Simulation summary

formula	symmetry	functional	ΔE_f [eV per atom]
triclinic CaMg₃Si₃O₁₀	P1̄, No. 2	DFT (r2SCAN)	-3.09